DFT results

[HSE06] ClO₂F (P2₁2₁2₁, orthorhombic): calculated band gap = 5.37 eV
[r²SCAN] SrHf₇O₁₅ (P1̄, triclinic): calculated band gap = 4.75 eV
[r2SCAN+rVV10] NiTe (P4/nmm): calculated band gap = 0.00 eV
[r²SCAN] SrGaS₃ (Cmmm, orthorhombic): calculated band gap = 0.67 eV
[r2SCAN+U+rVV10] PbTiO2 (P4/mmm): calculated band gap = 0.00 eV
[HSE06 with spin-orbit coupling] α-NaFeO2-type SrHfN2 (R-3m): calculated band gap = 1.12 eV
[r²SCAN] GeNbO₄ (P2₁/c, monoclinic): calculated band gap = 3.19 eV
[r²SCAN] ScBeP (P6₃/mmc, hexagonal): calculated band gap = 0.00 eV